BaRhAl6 [P4/mmm, tetragonal], Al(Rh)^{0} defect, vs. pure elements, 32 atoms/cell | SCAN+rVV10 (remark: doubtful: it includes the strain energy of another functional's geometry) | energy of formation 2.44 eV
Cu10In5B5Se18Br2 [P1], middle pair | optPBE-vdW (remark: doubtful: it includes the strain energy of another functional's geometry) | defect–defect interaction energy (negative if attractive) -0.997 eV
Lu3ScC3 [Cc, monoclinic] | DFT-PBEsol | effective mass of electrons 0.11 m0
SnGeSi [Imma, orthorhombic], (010) slab, slab thickness 4.2 Å, H-passivated | hybrid DFT (HSE06) | calculated smallest direct gap 1.201 eV
epsilon-InSe [P-6m2], Au substituting for In (site 2 of 2), 1 in 16 | DFT-PBEsol (remark: doubtful: it includes the strain energy of another functional's geometry) | substitutional energy 1.67 eV
LaAu4AgGa2 [R-3m, rhombohedral] | DFT (r2SCAN) | a 4.457 Å | c lattice constant 28.05 Å
Mo2Sb3 [C2/m, monoclinic], (100) slab, 17.8 Å thick film | hybrid DFT (HSE06) (remark: doubtful: it includes the strain energy of another functional's geometry) | surface energy σ 0.70 J/m²
BaAl2Si2 [I4/mmm] | DFT (r2SCAN) (remark: doubtful: it includes the strain energy of another functional's geometry) | ΔHf -0.31 eV per atom
MgCdTe2 [P4/mmm] | PET-OMat-S (machine-learned potential) | energy of mixing ΔE_mix (reference states: CdTe and MgTe, both in space group Fm-3m) 12.99 meV/atom
NbMo3 [P4/mmm, tetragonal], Hf(Nb) defect, substitution level 1/8 | DFT (r2SCAN) | substitutional energy 0.23 eV
CaBiO2I [I4mm], (100) surface, 9.9 Å film | DFT (LDA) | calculated band gap 0.43 eV
silica [I-42d, tetragonal], Au(Si) defect, substitution level 1/16 | DFT (r2SCAN) | total spin magnetic moment of the cell 1 Bohr magnetons | largest single-site spin moment (m_max) 0.225 Bohr magnetons
Cd2ZnSSe2 [P3m1, trigonal], V(Cd)^{0} defect (site 2 of 4), vs. pure elements, 36 atoms/cell | mBEEF (remark: doubtful: it includes the strain energy of another functional's geometry) | energy of formation 4.28 eV
La4Sc [I4/mmm], (110) surface, 7.7 Å film | hybrid DFT (HSE06) (remark: doubtful: it includes the strain energy of another functional's geometry) | surface energy σ 0.82 J/m²
MgLu2Ni9 [R3m, rhombohedral] | DFT-PBEsol | longitudinal acoustic velocity (polycrystalline average) 5.160 km s⁻¹ | vt (polycrystal) 2.735 km s⁻¹ | θD from the mean sound velocity 386.7 K
LaIr3Ni2 [P6/mmm, hexagonal], Pd(Ni) defect, substitution level 1/12 | DFT (r2SCAN) | a 5.280 Å | c lattice constant 4.064 Å | doped-site bond distance d_avg, averaged over the 6 nearest neighbours 2.614 Å | relative variation of the volume per atom 0.912 %
NiIr2Si2 [C2/m] | HISS | V/N 13.1 Å3/atom
FePdPt3 [P-1, triclinic] | EAM (force field) | θD from the mean sound velocity 279.0 K
NaTaOCl4 [C2/m, monoclinic], two-dimensional structure, 1 layer thick | MVS | ionisation energy 8.57 eV
CsLiTeCl6 [P312, trigonal] | hybrid DFT (HSE06) | calculated smallest direct gap 3.957 eV
NaLi2CrO4 [I-42m, tetragonal], (100) slab, 5.0 Å thick film | hybrid DFT (HSE06) (remark: doubtful: it includes the strain energy of another functional's geometry) | surface energy σ 0.58 J/m²
LuTeH [P-6m2], (11-20) surface, 9.6 Å film | hybrid DFT (HSE06) | ionisation energy 5.23 eV
YZr5Zn6 [Immm, orthorhombic], Zn(Zr)^{0} defect (site 2 of 3), 24-atom simulation cell | OFR2 | electronic density of states near the Fermi level (within about 0.4 eV) 0.660 states/eV per atom
Ga3AlNAs3 [Pm, monoclinic], V(Ga)^{0} defect (site 2 of 3), vs. pure elements, 32 atoms/cell | SevenNet-l3i5 (machine-learned potential) | energy of formation 1.60 eV
MgV2O2F6 [C2, monoclinic], F(i)^{0} defect, 33-atom simulation cell | PBE0 (remark: doubtful) | calculated largest spacing between adjacent energy levels near the Fermi level 1.600 eV
trirutile-type lithium hexafluorogermanate | PET-MAD-S 1.6 (machine-learned potential) | ΔHf -2.98 eV per atom
LaPd4Ga [Cmmm], Pb substituting for Ga, 1 in 6 | r²SCAN-L (remark: doubtful: it includes the strain energy of another functional's geometry) | substitutional energy 1.29 eV
PbSn2Te3 [Immm, orthorhombic], (010) slab, 12.7 Å thick film | SCAN | ionisation energy 4.24 eV
LaRu2Si2N [I4/mmm, tetragonal], (100) slab, 10.2 Å thick film | SCAN+rVV10 | electronic density of states near the Fermi level (within about 0.2 eV) 0.376 states/eV per atom
Yb2OS2 [P2_1/c, monoclinic], (010) slab, 10.0 Å thick film | hybrid DFT (HSE06) (remark: 4f levels left out) | calculated smallest direct gap 3.376 eV
ScIn2Ga4AlAs8 [Pm] | hybrid DFT (HSE06) | crystal density 4.904 g/cm^3 | ⟨dNN⟩ 2.489 Å | a 6.804 Å | lattice constant b 4.112 Å | c lattice constant 14.28 Å | β (conventional cell) 90.14 °
tetragonal germanium phosphide, (110) slab, 7.5 Å thick film | DFT (LDA) | electronic density of states near the Fermi level (within about 0.2 eV) 0.416 states/eV per atom